Relaxed structures from a DFT study of an O dangling bond (backed by three Hf) near the interface of amorphous HfO2 on monolayer MoS2

They can include metastable forms and reference structures, such as a clean host or a free molecule. Learned potentials proposed many of the starting structures, and made any amorphous part.

A reaction's end (H10Hf46Mo16O96S32), relaxed in r2SCAN+rVV10:
200
Lattice="12.6898 0 0 0 10.9897 0 0 0 19.6023" pbc="T T T"
S 1.27 6.818 1.542
S 10.79 6.812 1.525
S 12.375 9.582 1.524
S 1.262 1.326 1.568
S 4.422 1.331 1.566
S 7.599 1.329 1.552
S 10.783 1.333 1.585
S 2.841 4.065 1.581
S 6.012 4.066 1.556
S 9.206 4.062 1.557
S 12.377 4.064 1.557
S 4.413 6.84 1.581
S 7.61 6.816 1.555
S 2.857 9.586 1.552
S 6.008 9.581 1.574
S 9.175 9.61 1.581
Mo 2.841 0.414 3.13
Mo 6.014 0.418 3.124
Mo 9.178 0.426 3.131
Mo 12.37 0.4 3.12
Mo 1.261 3.153 3.138
Mo 4.434 3.158 3.128
Mo 7.605 3.162 3.106
Mo 10.79 3.171 3.13
Mo 2.846 5.904 3.122
Mo 6.022 5.906 3.11
Mo 9.196 5.906 3.093
Mo 12.374 5.908 3.099
Mo 10.79 8.65 3.072
Mo 1.267 8.651 3.091
Mo 4.431 8.665 3.128
Mo 7.594 8.651 3.109
S 10.774 6.825 4.633
S 9.2 9.539 4.627
S 12.373 9.54 4.633
S 1.244 1.31 4.683
S 4.429 1.327 4.688
S 7.589 1.343 4.684
S 10.768 1.329 4.679
S 2.859 4.079 4.692
S 6.029 4.083 4.668
S 9.189 4.091 4.668
S 12.371 4.101 4.678
S 1.265 6.827 4.666
S 4.442 6.822 4.672
S 7.614 6.821 4.657
S 2.835 9.562 4.676
S 6.023 9.571 4.688
H 9.018 10.127 6.685
H 11.242 7.459 6.989
H 9.019 3.417 7.143
O 2.495 2.067 7.212
O 12.064 2.596 7.327
O 11.908 10.692 7.259
H 6.286 5.44 7.427
O 12.129 7.538 7.362
O 9.157 10.805 7.358
Hf 10.726 1.216 7.543
O 6.7 6.314 7.545
O 1.593 4.787 7.598
O 3.639 6.642 7.628
O 5.328 3.898 7.783
O 4.312 9.821 7.801
O 8.947 2.83 7.916
O 1.908 9.808 7.952
O 5.179 1.113 8.246
Hf 3.106 0.545 8.304
Hf 1.039 2.877 8.329
Hf 3.594 4.746 8.264
O 11.018 5.007 8.324
Hf 12.661 9.313 8.394
O 7.576 8.989 8.467
Hf 6.598 2.614 8.646
Hf 0.101 5.843 8.551
Hf 3.254 8.251 8.619
Hf 5.989 10.228 8.825
O 1.296 7.537 9.044
O 7.507 0.694 9.24
Hf 7.214 7.054 9.249
O 1.043 1.134 9.283
O 10.478 0.729 9.441
O 9.126 6.451 9.409
O 10.714 8.861 9.402
Hf 9.112 10.072 9.4
O 7.483 4.431 9.55
O 2.979 3.217 9.573
Hf 9.615 4.417 9.595
O 5.306 8.105 9.555
O 0.583 4.279 9.881
O 3.716 5.566 10.151
O 3.172 0.201 10.305
O 0.443 9.731 10.345
O 12.198 6.563 10.436
O 5.962 2.563 10.512
O 11.131 3.206 10.563
O 3.066 8.315 10.743
O 8.452 8.551 10.844
O 5.796 10.583 10.758
Hf 10.223 7.366 10.935
O 8.569 2.675 11
O 6.513 6.247 11.086
Hf 1.166 0.547 11.177
Hf 0.879 7.961 11.158
Hf 10.322 1.585 11.314
Hf 4.632 6.997 11.273
O 8.891 10.946 11.308
Hf 7.116 1.08 11.4
Hf 2.964 4.014 11.438
O 10.262 5.353 11.371
Hf 6.871 4.186 11.553
Hf 12.209 4.686 11.62
Hf 4.044 10.212 11.839
O 1.519 5.441 11.95
O 1.799 2.328 12.073
O 11.647 8.288 12.116
O 12.054 0.784 12.198
O 4.913 4.266 12.275
O 5.244 8.617 12.484
O 2.08 10.265 12.463
Hf 8.271 9.318 12.751
O 4.549 0.676 13.003
O 6.89 2.454 13.033
O 8.214 4.714 13.049
O 9.295 7.413 12.997
O 1.536 7.903 13.005
O 3.779 6.554 13.113
O 7.137 10.894 13.144
O 9.815 1.723 13.297
O 12.322 3.604 13.356
O 9.95 9.857 13.539
O 2.806 4.05 13.668
O 12.216 6.185 13.662
Hf 1.797 6.091 13.969
Hf 11.18 0.392 14.15
Hf 1.343 2.621 14.119
Hf 11.079 7.974 14.058
O 6.061 5.99 14.199
Hf 8.567 3.048 14.289
Hf 5.015 7.755 14.316
Hf 1.614 9.484 14.35
Hf 5.918 0.947 14.392
Hf 4.667 4.509 14.431
Hf 8.097 6.33 14.423
O 7.205 8.347 14.402
O 12.277 9.636 14.511
O 1.745 0.573 14.636
O 3.571 9.12 14.793
O 4.824 2.542 15.109
Hf 11.594 4.806 15.186
O 10.039 6.214 15.159
O 12.469 1.778 15.336
O 0.965 4.584 15.308
O 1.361 7.563 15.341
O 7.581 1.766 15.528
O 10.216 3.292 15.463
O 7.862 4.575 15.525
O 3.471 5.887 15.455
O 5.734 10.334 15.571
O 10.195 0.548 15.835
O 10.066 8.72 15.897
O 2.306 2.627 16.074
O 5.233 7.832 16.386
O 12.051 6.491 16.487
Hf 6.987 8.966 16.516
O 5.332 4.549 16.55
O 7.903 7.039 16.556
O 1.676 9.709 16.605
Hf 1.323 0.758 16.688
Hf 3.851 9.54 16.82
Hf 11.265 2.104 17.043
Hf 4.278 2.47 17.07
O 11.877 4.077 17.163
Hf 10.281 7.147 17.161
Hf 0.918 7.732 17.234
O 3.361 0.574 17.266
Hf 1.273 3.998 17.277
Hf 7.257 5.071 17.344
O 8.14 10.382 17.341
O 12.144 0.171 17.413
Hf 3.848 5.996 17.441
Hf 10.395 10.167 17.381
Hf 7.822 1.5 17.49
O 3.08 7.938 17.804
O 11.836 8.532 17.845
O 5.85 1.53 17.868
O 1.717 5.912 17.856
O 0.617 2.234 18.011
O 3.312 3.993 18.029
O 7.832 3.393 18.105
O 5.509 9.763 18.065
O 9.796 1.296 18.205
O 9.221 5.637 18.189
H 5.642 10.727 18.209
O 5.68 5.974 18.543
H 9.619 4.874 18.625
O 9.59 8.556 18.602
H 7.182 7.881 18.691
H 6.764 8.495 18.838
H 8.674 8.651 18.869
H 5.791 6.478 19.356

A reaction's end (H10Hf46Mo16O96S32), relaxed in r2SCAN+rVV10:
200
Lattice="12.6898 0 0 0 10.9897 0 0 0 19.6023" pbc="T T T"
S 1.272 6.816 1.542
S 10.791 6.81 1.525
S 12.377 9.581 1.524
S 1.264 1.324 1.567
S 4.424 1.329 1.567
S 7.601 1.327 1.552
S 10.785 1.331 1.584
S 2.843 4.063 1.581
S 6.014 4.064 1.557
S 9.208 4.06 1.557
S 12.38 4.062 1.556
S 4.415 6.838 1.582
S 7.612 6.814 1.554
S 2.859 9.584 1.552
S 6.01 9.58 1.575
S 9.177 9.608 1.581
Mo 2.843 0.412 3.13
Mo 6.016 0.416 3.124
Mo 9.179 0.424 3.13
Mo 12.372 0.398 3.12
Mo 1.263 3.151 3.138
Mo 4.436 3.156 3.129
Mo 7.607 3.16 3.106
Mo 10.792 3.169 3.129
Mo 2.847 5.902 3.123
Mo 6.024 5.904 3.111
Mo 9.198 5.904 3.093
Mo 12.376 5.906 3.099
Mo 1.269 8.649 3.091
Mo 7.596 8.649 3.109
Mo 10.792 8.648 3.071
Mo 4.433 8.663 3.128
S 10.776 6.823 4.632
S 9.202 9.537 4.627
S 12.375 9.538 4.633
S 1.246 1.308 4.683
S 4.431 1.325 4.688
S 7.591 1.341 4.684
S 10.77 1.327 4.679
S 2.86 4.077 4.693
S 6.032 4.081 4.668
S 9.191 4.089 4.668
S 12.373 4.099 4.678
S 1.266 6.825 4.666
S 4.444 6.82 4.672
S 7.616 6.819 4.657
S 2.837 9.56 4.676
S 6.025 9.569 4.689
H 9.018 10.126 6.685
H 11.238 7.458 6.989
H 9.017 3.417 7.143
O 2.493 2.067 7.212
O 12.061 2.595 7.327
O 11.905 10.691 7.259
H 6.283 5.44 7.426
O 12.126 7.537 7.362
O 9.154 10.804 7.358
Hf 10.723 1.215 7.542
O 6.697 6.314 7.545
O 1.59 4.786 7.597
O 3.636 6.641 7.627
O 5.326 3.898 7.783
O 4.31 9.82 7.801
O 8.945 2.829 7.915
O 1.905 9.807 7.951
O 5.176 1.113 8.246
Hf 3.103 0.544 8.304
Hf 1.036 2.876 8.329
Hf 3.591 4.746 8.264
O 11.016 5.006 8.324
Hf 12.658 9.313 8.393
O 7.573 8.989 8.467
Hf 6.595 2.613 8.645
Hf 0.099 5.842 8.551
Hf 3.252 8.25 8.619
Hf 5.986 10.227 8.825
O 1.294 7.537 9.043
O 7.505 0.693 9.239
Hf 7.212 7.053 9.248
O 1.04 1.133 9.283
O 10.476 0.729 9.441
O 9.124 6.45 9.409
O 10.712 8.86 9.402
Hf 9.109 10.072 9.4
O 7.481 4.43 9.549
O 2.976 3.217 9.573
Hf 9.613 4.416 9.594
O 5.304 8.105 9.555
O 0.58 4.278 9.881
O 3.714 5.565 10.151
O 3.17 0.201 10.305
O 0.44 9.731 10.345
O 12.196 6.562 10.436
O 5.959 2.562 10.512
O 11.128 3.205 10.563
O 3.064 8.314 10.742
O 8.45 8.55 10.844
O 5.794 10.583 10.758
Hf 10.221 7.365 10.934
O 8.566 2.674 11
O 6.51 6.246 11.085
Hf 1.163 0.547 11.177
Hf 0.876 7.961 11.158
Hf 10.32 1.585 11.314
Hf 4.63 6.996 11.273
O 8.889 10.945 11.307
Hf 7.114 1.079 11.399
Hf 2.962 4.013 11.438
O 10.26 5.352 11.371
Hf 6.869 4.185 11.553
Hf 12.207 4.685 11.62
Hf 4.042 10.211 11.839
O 1.517 5.439 11.95
O 1.797 2.327 12.073
O 11.644 8.288 12.116
O 12.051 0.783 12.198
O 4.911 4.266 12.275
O 5.241 8.616 12.483
O 2.077 10.264 12.463
Hf 8.268 9.316 12.751
O 4.546 0.675 13.003
O 6.888 2.453 13.033
O 8.212 4.713 13.049
O 9.292 7.412 12.997
O 1.533 7.902 13.005
O 3.776 6.553 13.113
O 7.134 10.893 13.144
O 9.813 1.722 13.297
O 12.319 3.603 13.356
O 9.947 9.856 13.539
O 2.803 4.048 13.668
O 12.213 6.183 13.662
Hf 1.795 6.09 13.969
Hf 11.177 0.391 14.15
Hf 1.34 2.62 14.119
Hf 11.076 7.973 14.058
O 6.058 5.989 14.199
Hf 8.565 3.047 14.289
Hf 5.013 7.754 14.316
Hf 1.611 9.483 14.349
Hf 5.915 0.946 14.392
Hf 4.664 4.508 14.431
Hf 8.095 6.329 14.423
O 7.203 8.346 14.401
O 12.274 9.635 14.511
O 1.742 0.572 14.635
O 3.569 9.119 14.793
O 4.822 2.54 15.109
Hf 11.591 4.805 15.185
O 10.037 6.213 15.158
O 12.467 1.776 15.336
O 0.963 4.583 15.308
O 1.359 7.562 15.341
O 7.578 1.765 15.528
O 10.213 3.291 15.463
O 7.859 4.574 15.525
O 3.469 5.886 15.454
O 5.731 10.333 15.571
O 10.192 0.547 15.835
O 10.063 8.719 15.897
O 2.303 2.626 16.073
O 5.23 7.83 16.386
O 5.329 4.548 16.55
O 12.048 6.491 16.486
Hf 6.984 8.964 16.516
O 7.901 7.038 16.556
O 1.673 9.708 16.604
Hf 1.32 0.757 16.687
Hf 3.848 9.539 16.82
Hf 11.263 2.103 17.043
Hf 4.275 2.469 17.07
O 11.875 4.076 17.162
Hf 10.278 7.146 17.161
Hf 0.915 7.731 17.234
O 3.358 0.573 17.266
Hf 1.27 3.997 17.276
Hf 7.254 5.069 17.344
O 8.137 10.38 17.341
O 12.142 0.17 17.412
Hf 3.845 5.995 17.44
Hf 10.392 10.166 17.381
Hf 7.819 1.498 17.49
O 3.077 7.937 17.804
O 11.833 8.531 17.845
O 5.848 1.529 17.868
O 1.714 5.911 17.856
O 0.614 2.233 18.01
O 3.309 3.992 18.028
O 7.829 3.392 18.105
O 5.506 9.762 18.065
O 9.793 1.295 18.205
O 9.218 5.635 18.189
H 5.638 10.726 18.209
O 5.677 5.972 18.543
H 9.616 4.873 18.626
O 9.587 8.555 18.602
H 7.177 7.876 18.687
H 6.76 8.49 18.837
H 8.67 8.65 18.869
H 5.785 6.47 19.36

A reaction's end (H10Hf46Mo16O96S32), relaxed in r2SCAN+rVV10:
200
Lattice="12.6898 0 0 0 10.9897 0 0 0 19.6023" pbc="T T T"
S 7.597 1.366 1.55
S 10.785 6.84 1.531
S 1.271 6.852 1.54
S 2.856 9.62 1.549
S 12.376 9.621 1.524
S 1.26 1.363 1.567
S 4.42 1.366 1.563
S 10.782 1.372 1.583
S 2.84 4.1 1.58
S 6.011 4.101 1.555
S 9.202 4.096 1.559
S 12.377 4.098 1.558
S 7.605 6.849 1.551
S 4.414 6.872 1.575
S 6.006 9.615 1.567
S 9.168 9.652 1.573
Mo 2.839 0.449 3.127
Mo 12.368 0.437 3.119
Mo 6.012 0.451 3.119
Mo 9.177 0.464 3.126
Mo 1.26 3.188 3.139
Mo 4.433 3.193 3.127
Mo 7.602 3.197 3.107
Mo 10.787 3.207 3.132
Mo 2.846 5.94 3.12
Mo 6.02 5.941 3.108
Mo 9.188 5.94 3.095
Mo 12.376 5.942 3.099
Mo 1.266 8.686 3.088
Mo 4.43 8.699 3.123
Mo 7.591 8.685 3.101
Mo 10.788 8.689 3.071
S 10.771 6.861 4.63
S 9.195 9.576 4.62
S 12.372 9.575 4.632
S 1.243 1.345 4.682
S 4.429 1.361 4.685
S 7.587 1.376 4.681
S 10.766 1.363 4.679
S 2.859 4.114 4.692
S 6.026 4.119 4.668
S 9.185 4.125 4.671
S 12.37 4.136 4.68
S 1.265 6.863 4.665
S 4.441 6.859 4.67
S 7.608 6.859 4.657
S 2.835 9.597 4.673
S 6.021 9.605 4.683
H 9.014 10.127 6.688
H 11.238 7.449 6.995
H 9.021 3.412 7.145
O 2.495 2.055 7.208
O 12.065 2.591 7.326
O 11.904 10.687 7.26
H 6.287 5.433 7.429
O 12.128 7.53 7.36
O 9.155 10.804 7.361
Hf 10.725 1.213 7.548
O 6.699 6.308 7.546
O 1.594 4.779 7.596
O 3.642 6.634 7.625
O 5.329 3.888 7.781
O 4.313 9.81 7.803
O 8.951 2.822 7.916
O 1.908 9.796 7.949
O 5.176 1.104 8.246
Hf 3.104 0.533 8.303
Hf 1.042 2.868 8.327
Hf 3.596 4.739 8.264
O 11.015 5.003 8.323
Hf 12.66 9.305 8.389
O 7.573 8.985 8.469
Hf 6.595 2.605 8.65
Hf 0.102 5.834 8.551
Hf 3.257 8.239 8.623
Hf 5.986 10.222 8.83
O 1.299 7.527 9.042
O 7.505 0.688 9.243
O 1.044 1.124 9.279
Hf 7.209 7.051 9.251
O 10.477 0.723 9.445
O 9.121 6.444 9.409
O 10.711 8.854 9.399
Hf 9.109 10.067 9.403
O 7.482 4.42 9.549
O 2.978 3.207 9.568
Hf 9.614 4.412 9.594
O 5.303 8.096 9.562
O 0.579 4.269 9.877
O 3.72 5.555 10.15
O 3.171 0.188 10.304
O 0.44 9.722 10.339
O 12.2 6.555 10.435
O 5.955 2.555 10.515
O 11.127 3.2 10.563
O 3.066 8.299 10.749
O 8.45 8.545 10.846
O 5.792 10.582 10.762
Hf 10.22 7.359 10.931
O 8.564 2.667 11.004
O 6.514 6.24 11.088
Hf 1.164 0.535 11.174
Hf 0.88 7.954 11.154
Hf 10.318 1.581 11.317
Hf 4.63 6.979 11.286
O 8.888 10.94 11.311
Hf 7.113 1.073 11.408
Hf 2.97 3.997 11.437
O 10.262 5.347 11.369
Hf 6.869 4.178 11.553
Hf 12.211 4.68 11.62
Hf 4.042 10.198 11.841
O 1.531 5.421 11.948
O 1.802 2.311 12.07
O 11.646 8.282 12.111
O 12.052 0.772 12.194
O 4.913 4.276 12.275
O 5.257 8.612 12.474
O 2.074 10.247 12.458
Hf 8.268 9.305 12.758
O 4.544 0.652 13.02
O 6.88 2.443 13.037
O 8.208 4.702 13.047
O 9.295 7.403 12.993
O 1.527 7.885 13.003
O 3.785 6.562 13.139
O 7.138 10.886 13.152
O 9.813 1.711 13.298
O 12.32 3.582 13.349
O 9.952 9.841 13.538
O 12.215 6.16 13.634
O 2.815 4.027 13.663
Hf 1.809 6.076 13.969
Hf 11.087 7.955 14.046
Hf 11.182 0.374 14.141
Hf 1.348 2.604 14.116
O 6.054 5.985 14.212
Hf 8.557 3.036 14.289
Hf 5.047 7.774 14.32
Hf 1.616 9.464 14.346
Hf 5.915 0.918 14.409
Hf 4.67 4.496 14.443
Hf 8.091 6.32 14.421
O 7.21 8.334 14.409
O 12.278 9.617 14.509
O 1.742 0.556 14.635
O 3.573 9.113 14.787
O 4.826 2.525 15.118
O 10.04 6.192 15.137
Hf 11.597 4.782 15.159
O 12.469 1.762 15.333
O 0.964 4.561 15.296
O 1.385 7.546 15.339
O 7.571 1.761 15.532
O 10.211 3.277 15.459
O 7.856 4.562 15.525
O 3.448 5.825 15.475
O 5.732 10.297 15.582
O 10.196 0.537 15.825
O 10.076 8.71 15.897
O 2.303 2.608 16.075
O 12.059 6.497 16.428
O 5.219 7.807 16.392
O 7.911 7.017 16.54
O 5.335 4.532 16.571
Hf 6.984 8.94 16.584
O 1.668 9.69 16.605
Hf 1.315 0.739 16.684
Hf 3.843 9.521 16.819
Hf 11.26 2.093 17.033
Hf 4.272 2.455 17.076
O 11.872 4.074 17.148
Hf 10.284 7.114 17.118
Hf 0.917 7.71 17.234
O 3.352 0.557 17.267
Hf 1.268 3.983 17.268
Hf 7.26 5.073 17.347
O 8.141 10.4 17.284
O 12.13 0.141 17.406
Hf 3.846 5.979 17.446
Hf 10.367 10.161 17.369
Hf 7.811 1.501 17.494
O 3.071 7.919 17.807
O 5.843 1.516 17.879
O 1.701 5.894 17.859
O 11.828 8.47 17.904
O 0.598 2.219 17.999
O 3.303 3.976 18.036
O 7.834 3.393 18.111
O 5.488 9.74 18.074
O 9.792 1.281 18.198
O 9.248 5.617 18.182
H 5.625 10.701 18.229
O 5.689 5.993 18.542
O 9.463 8.516 18.529
H 9.646 4.831 18.573
H 7.536 8.163 18.739
H 6.805 8.355 18.788
H 5.849 6.6 19.273
H 10.007 8.333 19.307

A reaction's end (H10Hf46Mo16O96S32), relaxed in r2SCAN+rVV10:
200
Lattice="12.6898 0 0 0 10.9897 0 0 0 19.6023" pbc="T T T"
S 1.265 6.84 1.541
S 10.78 6.829 1.532
S 2.85 9.608 1.55
S 12.37 9.609 1.525
S 1.255 1.35 1.567
S 4.415 1.353 1.564
S 7.592 1.354 1.55
S 10.777 1.359 1.584
S 2.834 4.087 1.58
S 6.005 4.089 1.555
S 9.197 4.084 1.559
S 12.371 4.085 1.558
S 7.6 6.837 1.551
S 4.409 6.859 1.576
S 6 9.603 1.568
S 9.163 9.639 1.576
Mo 2.834 0.436 3.128
Mo 6.007 0.439 3.12
Mo 12.363 0.425 3.121
Mo 9.172 0.452 3.128
Mo 1.255 3.175 3.139
Mo 4.428 3.18 3.127
Mo 7.597 3.185 3.107
Mo 10.782 3.195 3.132
Mo 2.84 5.927 3.121
Mo 6.014 5.929 3.108
Mo 9.183 5.928 3.095
Mo 12.371 5.93 3.099
Mo 1.261 8.673 3.09
Mo 4.425 8.686 3.124
Mo 7.586 8.673 3.103
Mo 10.783 8.677 3.074
S 10.766 6.848 4.631
S 9.19 9.563 4.623
S 12.367 9.563 4.633
S 1.239 1.333 4.683
S 4.423 1.348 4.686
S 7.581 1.364 4.682
S 10.761 1.352 4.68
S 2.854 4.102 4.692
S 6.021 4.106 4.667
S 9.18 4.113 4.671
S 12.365 4.124 4.68
S 1.26 6.85 4.665
S 4.436 6.846 4.67
S 7.603 6.846 4.657
S 2.83 9.584 4.674
S 6.016 9.592 4.684
H 9.014 10.128 6.688
H 11.233 7.452 6.999
H 9.019 3.415 7.145
O 2.494 2.058 7.207
O 12.063 2.594 7.325
O 11.905 10.69 7.259
H 6.287 5.436 7.43
O 12.125 7.533 7.36
O 9.155 10.805 7.361
Hf 10.724 1.215 7.547
O 6.698 6.311 7.547
O 1.594 4.782 7.595
O 3.641 6.637 7.626
O 5.328 3.892 7.781
O 4.312 9.813 7.802
O 8.949 2.825 7.916
O 1.907 9.799 7.949
O 5.176 1.108 8.246
Hf 3.103 0.537 8.302
Hf 1.04 2.871 8.326
Hf 3.595 4.742 8.264
O 11.015 5.006 8.322
Hf 12.659 9.308 8.389
O 7.572 8.988 8.469
Hf 6.595 2.608 8.649
Hf 0.101 5.837 8.55
Hf 3.257 8.242 8.623
Hf 5.985 10.225 8.829
O 1.298 7.53 9.041
O 7.504 0.691 9.242
O 1.043 1.127 9.279
Hf 7.209 7.054 9.251
O 10.477 0.725 9.444
O 9.121 6.447 9.409
O 10.71 8.857 9.399
Hf 9.109 10.07 9.403
O 7.481 4.423 9.549
O 2.977 3.21 9.568
Hf 9.614 4.414 9.594
O 5.303 8.099 9.562
O 0.579 4.273 9.877
O 3.72 5.558 10.15
O 3.171 0.191 10.304
O 0.44 9.725 10.339
O 12.2 6.558 10.435
O 5.955 2.558 10.515
O 11.126 3.203 10.563
O 3.065 8.302 10.748
O 8.449 8.548 10.845
O 5.792 10.586 10.761
Hf 10.219 7.362 10.931
O 8.564 2.67 11.003
O 6.514 6.244 11.088
Hf 1.164 0.538 11.173
Hf 0.88 7.958 11.153
Hf 10.318 1.584 11.316
Hf 4.63 6.982 11.286
O 8.888 10.943 11.31
Hf 7.113 1.077 11.407
Hf 2.97 4 11.437
O 10.262 5.349 11.368
Hf 6.869 4.182 11.552
Hf 12.211 4.683 11.619
Hf 4.042 10.202 11.84
O 1.531 5.424 11.947
O 1.802 2.314 12.069
O 11.646 8.286 12.11
O 12.052 0.776 12.193
O 4.913 4.279 12.275
O 5.257 8.616 12.473
O 2.074 10.25 12.458
Hf 8.268 9.309 12.757
O 4.544 0.656 13.019
O 6.88 2.446 13.036
O 8.208 4.705 13.047
O 9.295 7.406 12.992
O 1.527 7.888 13.002
O 3.785 6.566 13.138
O 7.137 10.889 13.151
O 9.813 1.714 13.297
O 12.321 3.585 13.348
O 9.953 9.845 13.537
O 12.215 6.163 13.633
O 2.815 4.03 13.663
Hf 1.809 6.079 13.968
Hf 11.087 7.958 14.045
Hf 11.182 0.377 14.14
Hf 1.348 2.607 14.115
O 6.054 5.988 14.212
Hf 8.558 3.039 14.288
Hf 5.047 7.777 14.319
Hf 1.616 9.467 14.345
Hf 5.915 0.921 14.408
Hf 4.67 4.499 14.442
Hf 8.092 6.323 14.42
O 7.21 8.337 14.408
O 12.279 9.62 14.509
O 1.742 0.559 14.634
O 3.574 9.116 14.786
O 4.827 2.529 15.118
O 10.04 6.195 15.136
Hf 11.597 4.785 15.158
O 12.469 1.766 15.332
O 0.964 4.565 15.295
O 1.385 7.549 15.338
O 7.571 1.764 15.531
O 10.212 3.28 15.458
O 7.856 4.566 15.525
O 3.448 5.828 15.474
O 5.733 10.301 15.581
O 10.197 0.54 15.824
O 10.075 8.714 15.897
O 2.303 2.612 16.074
O 12.059 6.501 16.426
O 5.219 7.81 16.391
O 7.911 7.02 16.539
O 5.335 4.535 16.57
Hf 6.985 8.943 16.583
O 1.668 9.694 16.604
Hf 1.315 0.742 16.683
Hf 3.843 9.525 16.818
Hf 11.26 2.096 17.032
Hf 4.272 2.459 17.076
O 11.872 4.078 17.148
Hf 10.284 7.117 17.117
Hf 0.917 7.714 17.232
O 3.352 0.56 17.266
Hf 1.268 3.987 17.268
Hf 7.26 5.076 17.346
O 8.142 10.404 17.284
O 12.13 0.144 17.405
Hf 3.846 5.983 17.446
Hf 10.368 10.164 17.368
Hf 7.811 1.504 17.493
O 3.071 7.922 17.806
O 5.843 1.519 17.878
O 1.701 5.898 17.858
O 11.829 8.473 17.903
O 0.598 2.223 17.999
O 3.303 3.98 18.036
O 7.833 3.396 18.11
O 5.489 9.743 18.073
O 9.792 1.285 18.197
O 9.248 5.62 18.18
H 5.627 10.704 18.228
O 5.69 5.997 18.541
O 9.465 8.519 18.529
H 9.646 4.834 18.573
H 7.537 8.164 18.74
H 6.806 8.358 18.788
H 5.851 6.604 19.271
H 10.007 8.337 19.308
